First-principles data

## HCOOH* → COOH* + H* on EtCp-precovered Ru(10-15) (1.8 EtCp/nm²), 1.69 nm² cell
optB88-vdW//rev-vdW-DF2 results
remark: the same calculation in rev-vdW-DF2 missed its lab check on clean surfaces' barriers; the clean surface was searched harder than the layer; the saddle is mainly another motion than the bond's breaking; the clean surface's cell may differ in width; the clean surface's value is doubtful
energy of the transition state less that on the clean surface, both relative to the gas: -0.06 eV

## unsupported 8-cation-layer (011) slab cleaved from ferroelectric o-HfO2 (Pca21), polar axis c, with 1 NH3 taken up on each face per 37 Å² cell
r2SCAN+rVV10 results
remark: not checked against measurements; includes the effect of the field from its faces' net charge; it may have no barrier to the lower form; only metastable
energy above the lowest structure found for this film: 56 meV per cation

## c-Si, chlorine interstitial paired with substitutional germanium, net spin 0 μB at charge +1 and 1 μB at charge 0
DD-r2SCAN results
remark: the pair isn't bound at some charges
transition level above valence band (+1/0): 1.03 eV
transition level below conduction band (+1/0): 0.12 eV

## OH-terminated amorphous SiO2 (4.1 OH nm⁻²), reaction O-H* + O-BF2* → (O)2BF* + HF (later ligand exchange; following O-H* + BF3 → O-BF2* + HF; the grafted B is bonded to one O and one OH of the surface), 1.45 nm² cell
r2SCAN+rVV10 results
remark: not checked against measurements; one patch of a glass that a learned potential made
reaction energy (to the separated products): 0.87 eV
reaction energy (to the separated products, at the best site found): 0.68 eV
reaction energy (to the adsorbed products, before desorption): 0.38 eV
desorption energy of the gaseous product: 0.49 eV

## bare (0001) surface of α-Al2O3, band of the symmetric C-H stretch of CH3 bonded to N (2 modes per cell) at the reacting site after the step SiMe2(NMe2)2 → SiMe2(NMe2)* + NMe2*, 1.4 nm² cell
r2SCAN+rVV10 results
remark: such values missed their lab check in r2SCAN+rVV10; other bonds also changed, which the equation doesn't show; the product may have lower forms
harmonic wavenumber (intensity-weighted mean): 3003 cm-1
anharmonic wavenumber (Morse estimate): 2873 cm-1
harmonic wavenumber with D in place of H: 2155 cm-1

## amorphous InGaZnO4 with 6.9 OH per nm², band of the O-H stretch of weakly hydrogen-bonded OH bonded to Ga (one mode per cell) at the reacting site after the step O-ZrCl3* + H2O → O-ZrCl2(OH)* + HCl (earlier: ZrCl4 binds at O-H and loses Cl as HCl), 1.2 nm² cell
PBEsol results
remark: not checked against measurements; one small patch, and a learned potential made the glass; other bonds also changed, which the equation doesn't show; the product may have lower forms
infrared intensity (per cell, field normal to the surface): 0.4 km/mol

## parallel-aligned bilayer H-WTe2 during the sliding transition from AbA-BcB to AbA-CaC, sites lettered from the bottom, anions in capitals
optB86b-vdW results
remark: the same calculation in r2SCAN+rVV10 missed its lab check; sensitive to the choice of valence shells
width of a shear domain wall (Frenkel-Kontorova model): 3.62 nm

## adsorbed CHOH on the iridium (111) surface already bearing 1.9 methylcyclopentadienyl groups per square nanometer, 1.61 nm² cell
optB88-vdW//rev-vdW-DF2 results
remark: the same calculation in rev-vdW-DF2 missed its lab check on clean surfaces; the clean surface's cell may differ in width
change in adsorption energy from the clean surface (positive if weaker): 0.12 eV

## GaN(0001) surface with 3/4 ML NH2 and 1/4 ML NH3 atop Ga, after substitution of Br for 2.9 NH2 per nm², 1.05 nm² cell
HSE06//r2SCAN+rVV10 results
remark: a rebuilt layer, which a real surface needn't reach; the polar slab has an unscreened field
shift of the vacuum level from the unmodified surface (against the potential deep in the slab): 1.23 eV

## Mo(110), with half a layer of O in threefold hollows (2×1), Hf atom (bonded to 4 N, and to 2 O of the surface) of intact adsorbed Hf(NEtMe)4, coverage 0.55 per nm²
RPBE ΔSCF on r2SCAN+rVV10 geometries results
remark: not checked against measurements; at best metastable, as a reacted form is lower; less sure for a transition metal in a compound
core-level Hf 4f7/2 binding-energy shift (relative to Hf bonded to 4 N in gaseous Hf(NEtMe)4, after adding the adsorbate-free surface's work function): 0.48 eV

## bond-breaking step HCOOH* → CHOH* + oxygen adatom on rhodium (211) with a preadsorbed CH2CHCH2 density of 2.8 nm⁻², 1.07 nm² cell
optB88-vdW//rev-vdW-DF2 results
remark: not checked against measurements; the layer rearranges into a higher form than its reference, and a lower one may exist
reaction energy (each species adsorbed separately): 0.23 eV

## gas-phase addition Mo((CH3)3CN)2Cl2 + H2 → MoH((CH3)3CNH)((CH3)3CN)Cl2
ωB97M-V//ωB97X-D3(BJ) results
remark: not checked against measurements
reaction enthalpy at 298 K: 6.0 kJ/mol
Gibbs energy of reaction at 100 °C and 1 bar: 49.0 kJ/mol
Gibbs energy of reaction at 200 °C and 1 bar: 60.9 kJ/mol
Gibbs energy of reaction at 300 °C and 1 bar: 72.9 kJ/mol
Gibbs energy of reaction at 400 °C and 1 bar: 84.9 kJ/mol

## C-type Y2O3, yttrium vacancy paired with a calcium-on-yttrium substitution, in the lowest form on its migration path
PBEsol results
remark: the pair may not be bound; a rival form or path lies close; not checked against measurements
lowest principal value of the elastic dipole (positive if it expands the crystal) (charge -4, Fermi level at the valence band top): 13.5 eV
middle principal value of the elastic dipole (positive if it expands the crystal) (charge -4, Fermi level at the valence band top): 13.7 eV
highest principal value of the elastic dipole (positive if it expands the crystal) (charge -4, Fermi level at the valence band top): 24.0 eV

## amorphous La2Si2O7, one Ne atom, at one cell's bottleneck, in a ring of 3 La, 1 Si and 4 O atoms, centred 1.3 Å from the nearest atom of the undisturbed glass, closest contact Ne to O 2.42 Å
PBE0-D3(BJ) on r2SCAN+rVV10 geometries results
remark: not checked against measurements; a learned potential made the glass; bonds of the glass change; a structure isn't fully relaxed
barrier to diffusion (highest point of the easiest path through the glass, relative to the lowest site): 1.61 eV

## CH3C/θ-CuAl2(101) (Al/Cu-terminated), 1.41 nm² cell
r2SCAN+rVV10//rev-vdW-DF2 results
remark: not checked against measurements; the surface itself rearranges; at best metastable in rev-vdW-DF2
mean formation energy per adsorbate (7.1 per nm², against CH4(g) and H2(g)): 2.58 eV

## monoclinic ZrO2, oxygen vacancy paired with a lanthanum-on-zirconium substitution, charge 0, spin 1/2, on the O site with 3 Zr at a mean 2.09 Å, about C1 symmetry, nucleus: O with 3 Zr at 2.09 to 2.16 Å and 1 La at 3.13 Å, 4.63 Å from the atom with the most spin
r2SCAN on HSE06 geometries results
remark: in a test radical the isotropic part was over 25% off the all-electron value
isotropic ¹⁷O hyperfine coupling a: -7.08 MHz
axial ¹⁷O hyperfine coupling b (A∥ = a + 2b): -2.24 MHz

## Ti3SiC2 in P63/mmc, No. 194, vacancy-mediated migration of indium, on Si's site, paired with a vacancy of Si
r²SCAN results
Bader charge of In (in the lowest state): -0.63 e
magnetic moment of In (in the lowest state): 0 μB
relaxation volume (in the lowest state): 8.2 Å³
shortest In-Ti distance (in the lowest state): 2.77 Å
shortest In-Si distance (in the lowest state): 3.04 Å

## amorphous phase of GeSe, reaction Ge-Ge + NH3 → Ge-NH2 + H-Ge of one molecule with one Ge-Ge bond, at one 2.6 Å bond picked as typical, with the attacked Ge bonded to 3 Se and 1 Ge, and the leaving Ge to 2 Se and 1 Ge at angles of 94° and 103° to the bond
rev-vdW-DF2 on r2SCAN+rVV10 geometries results
remark: the same calculation in r2SCAN+rVV10 missed its lab check on reaction energies; a learned potential made the glass; the attacked bond doesn't fully break
reaction energy (from the free gas and the empty glass, negative if favourable): 1.70 eV

## MoOI surface species on a Mo5Si3(110) slab with silicon termination
rev-vdW-DF2 results
remark: this method missed its lab check on binding energies
harmonic free energy of adsorption at 10 Pa (200 °C): -3.97 eV
harmonic free energy of adsorption at 10 Pa (300 °C): -3.67 eV
harmonic free energy of adsorption at 10 Pa (400 °C): -3.36 eV